Calculated properties

formula; space group; functional; remark; magnetic moment [Bohr magnetons per atom]
Ba3MgIr2; Fd-3m; r2SCAN+rVV10; the magnetic order is undecided; 0.16
CaLaAlSiN4; P21; HSE06; -; 0.00
Ga2GeO5; Pnnm; r²SCAN; -; 0.00
AcFe9Si4; I4/mcm; r²SCAN; the magnetic order is undecided; 1.60
ordered In1.5Al0.5F3; Immm; r²SCAN; -; 0.00
Zr6ZnN; P-1; r²SCAN; -; 0.00
Mo4Zn3Al8Si; P4/mmm; r²SCAN; -; 0.00
RaZnAlSbTe2; P2221; r2SCAN+D4; -; 0.00